First-principles data

With r²SCAN ΔSCF, we obtain for an O atom (of a hydroxyl; neighbours In at 2.24 Å (which has 6 O), In at 2.25 Å (6 O), In at 2.25 Å (5 O); H at 0.977 Å; 0.98 Å from the defect) at interstitial H (charge +1; as a hydroxyl; nearest metals In at 2.8 Å, In at 2.8 Å, Ga at 2.8 Å, In at 2.9 Å and Ga at 2.9 Å) in amorphous InGaZnO4 of low density (4.75 g/cm³) (remark: a learned potential made the glass; without the cell's charged background, about 0.2 eV higher per unit of positive charge) an oxygen 1s core-level binding energy minus its mean value in the film without defects of 1.74 eV.